Relaxed structures from a DFT study of these cases:
- a C vacancy with added 4 H near the interface of SiO2 on the polar faces of 4H-SiC
- a C vacancy near the interface of SiO2 on the polar faces of 4H-SiC

They can include metastable forms and reference structures, such as a clean host or a free molecule. Learned potentials proposed many of the starting structures, and made any amorphous part.

A periodic cell (C90H12O63Si120, charge +2), relaxed in r2SCAN:
285
Lattice="11.0972 0 0 -0.4268 11.089 0 -0.8096 0.6209 25.9901" pbc="T T T"
C 4.065 4.633 0.484
C 4.929 1.633 0.624
C 3.175 7.622 0.602
C 10.852 0.105 0.739
C 7.962 1.034 0.709
C 1.886 2.379 0.732
C 0.973 5.298 0.702
C 6.164 6.859 0.673
C 8.281 9.018 0.681
C 2.318 10.555 0.729
C 10.013 3.046 0.762
C 7.035 3.885 0.751
C 9.185 6.061 0.793
C 0.183 8.283 0.778
C 5.305 9.811 0.758
Si 2.757 5.852 1.133
Si 3.626 2.898 1.199
Si 7.037 10.314 1.233
Si 1.459 0.656 1.342
Si 6.597 2.17 1.31
Si 0.603 3.575 1.349
Si 5.742 5.128 1.26
Si 7.856 7.315 1.325
Si 4.882 8.079 1.297
Si 1.897 8.813 1.305
Si 9.985 9.493 1.348
Si 4.033 11.039 1.324
Si 8.739 4.312 1.36
Si -0.224 6.58 1.406
Si 9.635 1.358 1.463
C 3.619 2.897 3.135
C 2.752 5.842 3.098
C 1.468 0.665 3.233
C 6.599 2.147 3.207
C 0.616 3.605 3.236
C 8.737 4.354 3.241
C 5.733 5.109 3.17
C 7.879 7.314 3.217
C 4.884 8.063 3.189
C 1.903 8.8 3.202
C 10.002 9.517 3.24
C 7.039 10.304 3.165
C 4.036 11.029 3.212
C 9.605 1.382 3.307
C -0.221 6.567 3.268
Si 6.177 0.422 3.814
Si 3.184 1.175 3.809
Si 5.313 3.385 3.798
Si 2.336 4.128 3.776
Si 7.441 5.59 3.827
Si 4.451 6.334 3.788
Si 1.497 7.067 3.814
Si 6.595 8.566 3.805
Si 3.608 9.293 3.813
Si 0.62 10.023 3.843
Si 0.211 1.893 3.887
Si 8.305 2.63 3.852
Si 10.445 4.84 3.863
Si 9.584 7.801 3.862
Si 8.728 10.746 3.868
C 6.177 0.411 5.718
C 3.186 1.169 5.724
C 8.309 2.632 5.743
C 5.317 3.38 5.708
C 2.332 4.134 5.692
C 7.445 5.593 5.734
C 4.457 6.334 5.708
C 1.491 7.068 5.724
C 6.594 8.562 5.72
C 3.608 9.28 5.713
C 0.202 1.897 5.779
C 10.442 4.848 5.758
C 9.587 7.807 5.757
C 0.625 10.028 5.755
C 8.726 10.753 5.765
Si 6.601 2.138 6.31
Si 3.6 2.91 6.306
Si 5.734 5.105 6.334
Si 2.763 5.843 6.347
Si -0.217 6.577 6.348
Si 7.869 7.325 6.343
Si 4.89 8.056 6.336
Si 1.909 8.787 6.335
Si 4.04 10.997 6.296
Si 1.483 0.671 6.36
Si 9.581 1.393 6.364
Si 0.64 3.63 6.355
Si 8.729 4.359 6.352
Si 10.012 9.531 6.375
Si 7.018 10.273 6.369
C 6.597 2.127 8.206
C 3.597 2.917 8.2
C 5.732 5.105 8.241
C -0.211 6.584 8.241
C 7.869 7.334 8.234
C 4.03 10.975 8.196
C 1.485 0.675 8.287
C 9.576 1.393 8.258
C 0.649 3.629 8.255
C 8.731 4.354 8.252
C 2.759 5.843 8.263
C 4.893 8.053 8.252
C 1.907 8.777 8.255
C 10.017 9.542 8.277
C 7.014 10.28 8.287
Si 4.863 1.647 8.663
Si 10.045 3.109 8.844
Si 6.992 3.848 8.825
Si 9.166 6.115 8.819
Si 2.324 10.496 8.773
Si 7.867 0.921 8.899
Si 1.932 2.419 8.899
Si 4.034 4.617 8.892
Si 1.056 5.353 8.897
Si 6.176 6.823 8.878
Si 3.201 7.557 8.891
Si 0.196 8.303 8.881
Si 8.305 9.047 8.896
Si 5.312 9.767 8.896
Si -0.663 11.272 8.9
H 4.701 1.598 10.111
H 3.468 0.36 10.337
C 10.072 3.1 10.719
C 6.977 3.828 10.7
C 9.179 6.131 10.68
C 7.851 0.931 10.839
C 1.982 2.437 10.845
C 4.029 4.692 10.822
C 1.058 5.366 10.821
C 6.198 6.806 10.788
C 3.212 7.595 10.814
C 0.234 8.338 10.785
C 8.325 9.053 10.803
C 5.353 9.693 10.832
C 2.415 10.651 10.816
C -0.646 11.296 10.809
Si 8.756 4.367 11.117
Si 5.779 5.1 11.411
Si -0.243 6.583 11.407
Si 7.902 7.304 11.402
Si 1.933 8.778 11.43
Si 10.035 9.562 11.414
Si 1.466 0.743 11.462
H 5.332 0.937 11.506
Si 9.604 1.444 11.481
H 4.949 2.521 11.526
Si 0.616 3.656 11.477
Si 2.75 5.892 11.469
Si 4.936 7.997 11.483
Si 7.051 10.263 11.464
Si 6.75 2.226 11.608
Si 3.543 3.123 11.665
Si 4.169 10.751 11.74
C 8.737 4.339 12.846
C 1.49 0.701 13.299
C 5.818 5.079 13.295
C -0.278 6.555 13.307
C 7.911 7.277 13.298
C 1.899 8.831 13.292
C 10.031 9.572 13.282
C 0.565 3.644 13.428
C 2.779 5.878 13.382
C 4.927 8.045 13.433
C 7.03 10.28 13.353
C 9.594 1.461 13.459
C 6.635 2.178 13.483
C 3.563 2.967 13.578
C 4.025 10.93 13.567
Si 7.643 5.45 13.825
Si 10.201 4.817 13.87
Si 1.421 7.096 13.915
Si 9.602 7.83 13.876
Si 0.623 10.065 13.915
Si 3.159 1.161 14.037
Si 0.231 1.894 14.036
Si 8.389 2.9 13.955
Si 4.555 6.296 13.967
Si 6.673 8.519 13.997
Si 8.743 10.78 13.967
Si 6.204 0.411 14.065
Si 5.358 3.438 14.05
Si 2.213 4.238 14.123
Si 3.558 9.173 14.133
C 8.743 4.442 15.179
H 1.27 7.213 15.36
O 9.543 7.957 15.502
O 4.776 6.161 15.588
O 6.993 8.562 15.621
O 0.681 10.23 15.553
O 8.74 10.517 15.59
O 6.089 0.413 15.66
O 2.954 1.043 15.655
O 0.438 1.679 15.683
O 5.548 3.652 15.663
O 1.905 4.539 15.709
O 3.292 8.88 15.712
Si 8.488 9.008 16.177
Si 1.523 0.556 16.281
H 8.731 4.488 16.265
Si 5.166 4.932 16.595
Si 6.238 0.742 17.231
H 10.435 1.853 17.177
Si 2.352 5.133 17.169
O 2.4 6.746 17.166
Si 3.059 8.228 17.205
O 7.464 1.782 17.343
O 3.835 4.551 17.419
O 6.236 5.32 17.723
O 8.742 8.956 17.738
O 4.892 1.455 17.791
O 4.537 8.165 17.831
O 6.085 10.392 17.929
O 1.21 11.512 17.87
O 10.023 1.548 17.994
O 2.079 9.122 18.119
Si 8.609 2.169 18.424
O 1.462 4.551 18.376
O 8.713 3.793 18.525
O 8.942 6.489 18.726
Si 5.566 9.055 18.699
Si 8.381 7.989 18.988
Si 1.459 10.338 18.999
O 6.768 8.056 19.095
Si 4.551 2.213 19.194
O 2.985 2.589 19.303
Si 5.877 5.047 19.33
O 5.477 3.489 19.444
Si 8.706 5.083 19.514
Si 1.869 3.676 19.703
O 0.033 10.03 19.666
O 8.146 1.459 19.799
H 4.824 5.932 19.816
O 4.809 9.542 20.019
O 0.523 2.963 20.248
O 7.238 5.227 20.183
O 2.48 10.685 20.222
O 4.963 1.156 20.333
O 9.032 8.601 20.314
O 9.822 4.871 20.651
Si 4.037 10.763 20.72
O 2.43 4.642 20.902
Si 10.076 9.709 20.85
Si 8.655 1.178 21.305
Si -0.522 3.602 21.329
O 9.247 11.006 21.339
O 1.047 6.708 21.744
O 9.491 2.497 21.751
O -0.225 9.045 22.091
O 7.338 0.93 22.226
Si 1.643 5.261 22.186
O 4.508 10.657 22.263
O 0.404 4.232 22.524
Si 0.191 7.644 22.752
Si 5.619 11.521 23.086
O 9.959 6.804 23.186
O 2.528 5.542 23.51
O 5.225 1.578 23.839
O 1.137 7.913 24.046
O 8.828 4.461 24.08
O 4.089 3.703 24.197
O 3.941 8.175 24.247
O 2.615 1.582 24.343
O 9.776 2.033 24.303
O 5.092 5.982 24.294
O 6.685 8.243 24.25
O 2.395 10.112 24.31
O 8.711 10.371 24.311
O 6.16 10.654 24.325
O 0 11.227 24.309
Si 9.587 5.878 24.448
Si 3.683 5.182 24.586
Si 4.063 2.21 24.728
Si 2.447 8.557 24.739
Si 5.33 7.509 24.789
Si 7.323 9.662 24.815
Si 1.5 11.313 24.871
Si 9.635 11.621 24.86
Si 8.8 3.12 25.019
O 7.452 2.133 25.304
O -0.098 5.657 25.266
O 8.549 6.766 25.337
H 0.994 3.012 25.626
H 6.26 4.498 25.646
H -0.651 8.855 25.673
H 4.462 10.441 25.655

A periodic cell (C90H12O63Si120, charge +2), relaxed in r2SCAN:
285
Lattice="11.0972 0 0 -0.4268 11.089 0 -0.8096 0.6209 25.9901" pbc="T T T"
C 4.064 4.632 0.481
C 4.928 1.632 0.619
C 3.175 7.619 0.601
C 10.854 0.102 0.73
C 7.964 1.033 0.701
C 1.887 2.376 0.727
C 7.036 3.886 0.744
C 0.974 5.297 0.699
C 6.164 6.859 0.669
C 8.283 9.017 0.674
C 2.318 10.552 0.725
C 10.016 3.045 0.755
C 9.188 6.062 0.786
C 0.187 8.281 0.775
C 5.304 9.809 0.753
Si 2.757 5.849 1.135
Si 3.625 2.896 1.194
Si 7.038 10.312 1.222
Si 1.461 0.653 1.337
Si 6.597 2.17 1.3
Si 0.607 3.574 1.344
Si 8.742 4.314 1.348
Si 5.742 5.128 1.254
Si 7.858 7.314 1.318
Si 4.881 8.077 1.294
Si 1.899 8.811 1.306
Si 9.988 9.491 1.34
Si 4.032 11.036 1.319
Si -0.221 6.579 1.405
Si 9.64 1.356 1.451
C 3.619 2.895 3.131
C 2.754 5.84 3.103
C 1.473 0.66 3.227
C 6.6 2.148 3.198
C 0.623 3.606 3.233
C 8.743 4.359 3.228
C 5.734 5.112 3.164
C 7.881 7.312 3.211
C 4.882 8.063 3.187
C 1.906 8.798 3.205
C 10.006 9.513 3.233
C 7.039 10.301 3.156
C 4.035 11.027 3.207
C 9.613 1.38 3.294
C -0.217 6.567 3.268
Si 6.173 0.42 3.797
Si 3.186 1.173 3.81
Si 8.314 2.634 3.824
Si 5.309 3.39 3.784
Si 2.342 4.125 3.783
Si 7.443 5.589 3.822
Si 4.452 6.335 3.792
Si 1.501 7.066 3.823
Si 6.594 8.559 3.792
Si 3.608 9.293 3.82
Si 0.624 10.02 3.847
Si 8.733 10.742 3.848
Si 0.223 1.892 3.873
Si 10.451 4.84 3.859
Si 9.586 7.798 3.86
C 6.172 0.411 5.702
C 3.187 1.167 5.726
C 8.325 2.638 5.708
C 5.31 3.39 5.694
C 2.344 4.127 5.708
C 7.448 5.59 5.731
C 4.459 6.337 5.715
C 1.497 7.066 5.733
C 6.589 8.545 5.708
C 3.606 9.284 5.722
C 8.729 10.751 5.748
C 0.225 1.897 5.763
C 10.451 4.846 5.753
C 9.588 7.803 5.758
C 0.625 10.025 5.759
Si 6.602 2.16 6.234
Si 9.611 1.401 6.296
Si 3.609 2.896 6.328
Si 8.74 4.363 6.344
Si 5.736 5.11 6.339
Si 7.871 7.32 6.346
Si 4.882 8.059 6.348
Si 7.01 10.253 6.305
Si 4.029 11.001 6.316
Si 1.491 0.661 6.379
Si 0.649 3.63 6.359
Si 2.767 5.839 6.363
Si -0.211 6.575 6.354
Si 1.908 8.787 6.365
Si 10.016 9.526 6.377
C 6.62 2.157 8.12
C 9.611 1.401 8.215
C 3.624 2.886 8.245
C 8.743 4.358 8.242
C 5.736 5.104 8.249
C -0.21 6.578 8.245
C 7.862 7.335 8.239
C 7.002 10.26 8.249
C 4.021 10.993 8.216
C 1.481 0.669 8.293
C 0.658 3.621 8.257
C 2.768 5.831 8.28
C 4.886 8.066 8.266
C 1.906 8.788 8.27
C 10.008 9.538 8.28
Si 7.894 0.903 8.467
Si 4.923 1.629 8.692
Si 10.051 3.122 8.848
Si 7.016 3.867 8.828
Si 9.167 6.119 8.829
Si 1.932 2.396 8.919
Si 4.042 4.595 8.914
Si 1.059 5.346 8.909
Si 6.163 6.835 8.89
Si 3.185 7.558 8.914
Si 0.195 8.297 8.899
Si 8.301 9.045 8.904
Si 5.281 9.793 8.907
Si 2.324 10.509 8.901
Si -0.658 11.259 8.909
H 7.56 1.35 10.095
H 5.179 1.578 10.129
C 10.058 3.102 10.724
C 7.024 3.891 10.705
C 9.158 6.142 10.69
C 1.941 2.403 10.848
C 4.047 4.583 10.844
C 1.05 5.346 10.83
C 6.152 6.854 10.801
C 3.18 7.56 10.834
C 0.159 8.294 10.797
C 8.257 9.085 10.809
C 5.262 9.844 10.838
C 2.258 10.471 10.804
C -0.703 11.295 10.815
C 7.799 1.003 11.119
Si 8.764 4.391 11.141
Si 1.451 0.669 11.437
Si 5.771 5.12 11.425
Si -0.266 6.57 11.416
Si 7.87 7.32 11.411
Si 1.85 8.762 11.443
Si 9.989 9.554 11.421
H 4.102 1.268 11.454
Si 9.615 1.468 11.545
Si 0.614 3.635 11.484
Si 2.753 5.842 11.485
Si 4.876 8.066 11.494
Si 6.967 10.285 11.515
H 5.217 2.472 11.611
Si 3.869 10.847 11.623
Si 3.53 2.98 11.674
Si 6.737 2.402 11.778
C 8.737 4.324 12.874
C 1.48 0.68 13.294
C 5.815 5.08 13.318
C -0.29 6.544 13.315
C 7.896 7.28 13.305
C 1.866 8.793 13.322
C 10.007 9.568 13.29
C 0.569 3.633 13.438
C 2.778 5.857 13.392
C 4.909 8.056 13.435
C 7.009 10.28 13.386
C 9.6 1.464 13.505
C 4.004 10.945 13.498
C 6.658 2.212 13.629
C 3.577 2.93 13.578
Si 7.646 5.453 13.843
Si 10.208 4.816 13.885
Si 1.41 7.074 13.935
Si 9.59 7.824 13.883
Si 0.608 10.047 13.927
Si 3.151 1.133 14.041
Si 0.243 1.882 14.048
Si 8.406 2.908 14.036
Si 4.545 6.306 13.973
Si 6.654 8.519 14.014
Si 8.73 10.776 13.99
Si 6.165 0.407 14.07
Si 5.347 3.449 14.113
Si 2.224 4.218 14.124
Si 3.537 9.185 14.114
C 8.769 4.47 15.21
H 1.248 7.137 15.38
O 9.531 7.949 15.51
O 4.765 6.202 15.6
O 6.979 8.545 15.636
O 0.647 10.225 15.567
O 8.721 10.508 15.611
O 2.95 1.006 15.659
O 0.45 1.684 15.696
O 5.491 3.696 15.72
O 1.948 4.51 15.719
O 3.288 8.905 15.707
O 5.581 11.446 15.666
Si 8.473 8.995 16.189
Si 1.515 0.544 16.29
H 8.767 4.542 16.294
Si 5.145 4.994 16.634
Si 6.211 0.716 17.224
H 10.432 1.857 17.18
Si 2.336 5.152 17.177
O 2.364 6.766 17.16
Si 3.049 8.24 17.192
O 7.447 1.753 17.313
O 3.828 4.628 17.484
O 4.879 1.442 17.797
O 6.228 5.366 17.756
O 4.524 8.153 17.828
O 8.724 8.943 17.751
O 1.623 0.428 17.881
O 6.074 10.379 17.941
O 10.004 1.548 17.987
O 2.084 9.136 18.12
Si 8.581 2.156 18.404
O 1.436 4.555 18.372
O 8.674 3.781 18.513
O 8.918 6.475 18.723
Si 5.547 9.043 18.704
Si 8.361 7.974 18.997
Si 1.449 10.34 19.003
O 6.75 8.05 19.117
Si 4.546 2.211 19.193
O 2.983 2.599 19.29
O 5.483 3.483 19.432
Si 5.871 5.048 19.355
Si 8.691 5.067 19.508
Si 1.861 3.677 19.691
O 0.021 10.014 19.66
O 8.123 1.45 19.784
H 4.82 5.917 19.874
O 4.778 9.536 20.017
O 0.526 2.947 20.244
O 7.236 5.211 20.206
O 2.458 10.69 20.236
O 4.946 1.157 20.34
O 9.025 8.577 20.322
O 9.825 4.853 20.627
Si 4.019 10.762 20.721
Si 10.065 9.697 20.844
O 2.42 4.642 20.893
Si 8.642 1.17 21.286
Si -0.525 3.589 21.316
O 9.23 10.995 21.323
O 9.484 2.486 21.736
O 1.044 6.708 21.74
O -0.232 9.047 22.091
O 7.33 0.926 22.217
Si 1.634 5.257 22.178
O 4.5 10.653 22.262
O 0.394 4.228 22.513
Si 0.19 7.646 22.746
Si 5.614 11.517 23.079
O 9.959 6.801 23.18
O 2.52 5.534 23.505
O 5.226 1.575 23.837
O 1.134 7.912 24.043
O 8.827 4.463 24.078
O 4.088 3.701 24.195
O 3.938 8.172 24.244
O 6.684 8.24 24.245
O 2.613 1.58 24.34
O 9.779 2.032 24.296
O 5.087 5.98 24.29
O 2.395 10.109 24.308
O 8.71 10.37 24.304
O 6.159 10.651 24.319
O 0 11.223 24.302
Si 9.589 5.879 24.443
Si 3.677 5.18 24.579
Si 4.062 2.207 24.723
Si 2.444 8.553 24.736
Si 5.328 7.507 24.784
Si 7.323 9.66 24.807
Si 1.5 11.309 24.866
Si 9.636 11.619 24.85
Si 8.803 3.12 25.011
O 7.455 2.133 25.298
O -0.096 5.657 25.264
O 8.557 6.774 25.332
H 0.994 3.009 25.622
H 6.258 4.5 25.638
H -0.643 8.852 25.67
H 4.459 10.437 25.651

A periodic cell (C90H12O63Si120, charge +2), relaxed in r2SCAN:
285
Lattice="11.0972 0 0 -0.4268 11.089 0 -0.8096 0.6209 25.9901" pbc="T T T"
C 4.069 4.634 0.49
C 4.934 1.634 0.63
C 3.178 7.621 0.609
C 10.859 0.106 0.742
C 7.969 1.036 0.713
C 1.892 2.38 0.742
C 0.977 5.299 0.709
C 6.168 6.861 0.677
C 8.285 9.021 0.683
C 2.323 10.556 0.736
C 10.021 3.047 0.768
C 7.041 3.887 0.754
C 9.19 6.065 0.794
C 0.188 8.285 0.782
C 5.309 9.813 0.764
Si 2.76 5.851 1.141
Si 3.632 2.898 1.203
Si 7.042 10.316 1.236
Si 6.603 2.172 1.312
Si 5.747 5.13 1.261
Si 7.861 7.319 1.326
Si 4.886 8.08 1.301
Si 1.9 8.814 1.31
Si 4.037 11.04 1.331
Si 1.465 0.656 1.35
Si 0.612 3.576 1.358
Si 8.747 4.316 1.359
Si -0.22 6.583 1.411
Si 9.989 9.495 1.351
Si 9.643 1.358 1.465
C 3.628 2.897 3.146
C 2.757 5.84 3.114
C 1.476 0.665 3.243
C 6.607 2.15 3.211
C 8.747 4.359 3.239
C 5.739 5.113 3.174
C 7.883 7.319 3.219
C 4.888 8.066 3.193
C 1.906 8.8 3.208
C 10.007 9.519 3.244
C 7.043 10.307 3.168
C 4.039 11.031 3.222
C 9.615 1.382 3.307
C 0.629 3.606 3.251
C -0.216 6.57 3.272
Si 6.182 0.423 3.817
Si 3.19 1.177 3.818
Si 8.32 2.634 3.844
Si 5.324 3.39 3.795
Si 2.349 4.124 3.792
Si 7.449 5.595 3.827
Si 4.457 6.339 3.793
Si 1.5 7.07 3.823
Si 6.598 8.569 3.81
Si 3.609 9.292 3.82
Si 0.218 1.892 3.896
Si 10.455 4.844 3.867
Si 9.588 7.803 3.866
Si 0.624 10.023 3.854
Si 8.733 10.748 3.872
C 6.177 0.414 5.721
C 8.331 2.639 5.726
C 5.338 3.387 5.715
C 2.358 4.121 5.739
C 7.453 5.598 5.733
C 4.461 6.341 5.714
C 1.494 7.069 5.731
C 6.593 8.566 5.726
C 3.603 9.278 5.716
C 3.193 1.174 5.75
C 0.211 1.895 5.785
C 10.457 4.849 5.758
C 9.59 7.808 5.761
C 0.627 10.03 5.764
C 8.728 10.756 5.768
Si 6.633 2.144 6.286
Si 3.649 2.897 6.294
Si 8.742 4.364 6.347
Si 5.743 5.122 6.332
Si 7.871 7.332 6.348
Si 4.889 8.065 6.347
Si 4.037 10.986 6.301
Si 1.482 0.666 6.387
Si 9.588 1.395 6.365
Si 0.644 3.624 6.367
Si 2.766 5.854 6.355
Si -0.214 6.578 6.356
Si 1.905 8.791 6.364
Si 10.012 9.532 6.385
Si 7.019 10.278 6.375
C 6.639 2.15 8.158
C 8.736 4.364 8.238
C 5.73 5.121 8.237
C -0.216 6.582 8.243
C 7.861 7.342 8.236
C 4.01 10.945 8.192
C 1.475 0.669 8.296
C 9.579 1.398 8.255
C 3.603 2.889 8.304
C 0.647 3.629 8.261
C 2.741 5.866 8.268
C 4.88 8.062 8.263
C 1.894 8.794 8.268
C 10.004 9.54 8.282
C 7.004 10.291 8.29
Si 5.009 1.508 8.649
Si 7.006 3.872 8.82
Si 9.16 6.124 8.826
Si 7.88 0.931 8.903
Si 1.865 2.385 8.939
Si 10.036 3.113 8.851
Si 4.038 4.733 8.908
Si 1.04 5.353 8.915
Si 6.17 6.851 8.888
Si 3.177 7.586 8.917
Si 0.184 8.3 8.901
Si 8.289 9.057 8.907
Si 5.301 9.773 8.914
Si 2.311 10.506 8.907
Si -0.676 11.265 8.91
H 4.085 2.895 9.314
H 5.1 1.488 10.105
C 10.061 3.106 10.721
C 7.021 3.911 10.68
C 9.157 6.146 10.682
C 7.814 0.973 10.839
C 4.039 4.616 10.826
C 1.045 5.347 10.831
C 6.153 6.861 10.793
C 3.176 7.568 10.832
C 0.159 8.291 10.797
C 8.264 9.078 10.807
C 5.26 9.835 10.839
C 2.256 10.469 10.803
C -0.696 11.288 10.81
C 1.946 2.402 10.85
Si 8.764 4.395 11.124
Si 1.448 0.663 11.438
Si 5.779 5.129 11.413
Si -0.272 6.57 11.418
Si 7.872 7.325 11.407
Si 1.844 8.763 11.445
Si 9.989 9.551 11.417
H 4.129 1.245 11.472
Si 9.578 1.449 11.484
H 5.193 2.514 11.489
Si 0.604 3.635 11.488
Si 2.741 5.858 11.487
Si 4.877 8.069 11.494
Si 6.983 10.312 11.47
Si 6.759 2.331 11.598
Si 3.87 10.834 11.627
Si 3.54 2.996 11.674
C 8.737 4.335 12.853
C 1.476 0.676 13.289
C 5.813 5.08 13.292
C -0.295 6.539 13.318
C 7.892 7.278 13.3
C 1.861 8.787 13.322
C 10.004 9.564 13.284
C 7.007 10.286 13.35
C 0.563 3.628 13.433
C 2.774 5.855 13.388
C 4.906 8.05 13.431
C 9.584 1.457 13.457
C 6.648 2.186 13.483
C 3.996 10.929 13.502
C 3.578 2.929 13.56
Si 7.64 5.448 13.827
Si 10.196 4.806 13.881
Si 1.404 7.07 13.938
Si 9.585 7.823 13.879
Si 0.603 10.042 13.923
Si 6.165 0.41 14.024
Si 3.148 1.127 14.032
Si 0.225 1.873 14.027
Si 8.386 2.893 13.964
Si 5.364 3.43 14.045
Si 4.547 6.298 13.962
Si 6.652 8.527 13.993
Si 8.721 10.778 13.964
Si 2.219 4.213 14.116
Si 3.534 9.177 14.113
C 8.737 4.437 15.186
H 1.248 7.129 15.384
O 9.524 7.954 15.504
O 6.034 0.426 15.626
O 2.936 1.024 15.65
O 4.777 6.167 15.584
O 6.976 8.566 15.618
O 0.651 10.219 15.562
O 8.719 10.521 15.588
O 0.424 1.667 15.677
O 5.532 3.656 15.658
O 1.94 4.499 15.709
O 3.288 8.891 15.705
Si 8.471 9.011 16.174
Si 1.506 0.544 16.279
H 8.722 4.487 16.272
Si 5.168 4.939 16.59
Si 6.216 0.737 17.197
H 10.416 1.831 17.158
Si 2.36 5.126 17.165
O 2.399 6.74 17.156
Si 3.054 8.226 17.189
O 7.451 1.768 17.321
O 3.848 4.564 17.434
O 6.245 5.322 17.715
O 8.734 8.96 17.735
O 4.882 1.453 17.781
O 4.529 8.154 17.825
O 6.067 10.385 17.892
O 1.2 11.508 17.869
O 10.01 1.544 17.985
O 2.077 9.116 18.113
Si 8.591 2.16 18.407
O 1.465 4.547 18.37
O 8.695 3.785 18.513
O 8.937 6.485 18.713
Si 5.561 9.053 18.679
Si 8.376 7.985 18.978
Si 1.458 10.332 18.992
O 6.764 8.058 19.084
Si 4.554 2.211 19.185
O 2.989 2.589 19.303
Si 5.879 5.045 19.32
O 5.487 3.484 19.432
Si 8.701 5.077 19.499
Si 1.87 3.674 19.697
O 0.035 10.02 19.665
O 8.134 1.457 19.789
H 4.823 5.926 19.809
O 4.816 9.547 20.005
O 0.527 2.957 20.244
O 7.237 5.227 20.178
O 2.481 10.681 20.214
O 4.966 1.156 20.326
O 9.031 8.589 20.308
O 9.822 4.862 20.633
Si 4.038 10.762 20.708
Si 10.071 9.702 20.842
O 2.427 4.641 20.899
Si 8.65 1.175 21.291
Si -0.524 3.597 21.317
O 9.238 11 21.326
O 9.491 2.491 21.743
O 1.052 6.71 21.747
O -0.233 9.045 22.092
O 7.337 0.929 22.222
Si 1.64 5.258 22.183
O 4.508 10.655 22.254
O 0.396 4.233 22.516
Si 0.194 7.647 22.75
Si 5.618 11.517 23.078
O 9.966 6.801 23.189
O 2.524 5.531 23.513
O 5.226 1.571 23.841
O 1.139 7.918 24.047
O 8.831 4.465 24.09
O 4.099 3.703 24.206
O 9.784 2.036 24.307
O 5.091 5.983 24.298
O 3.943 8.176 24.252
O 6.689 8.242 24.256
O 2.402 10.115 24.32
O 8.714 10.375 24.315
O 6.161 10.651 24.32
O 0.005 11.225 24.314
O 2.616 1.586 24.352
Si 9.594 5.88 24.452
Si 3.683 5.181 24.586
Si 4.069 2.208 24.731
Si 2.448 8.557 24.743
Si 5.332 7.51 24.792
Si 7.325 9.664 24.815
Si 1.504 11.314 24.877
Si 9.64 11.623 24.861
Si 8.808 3.122 25.023
O 7.459 2.136 25.309
O -0.091 5.656 25.274
O 8.561 6.775 25.34
H 0.999 3.013 25.636
H 6.263 4.5 25.649
H -0.646 8.857 25.676
H 4.464 10.445 25.661
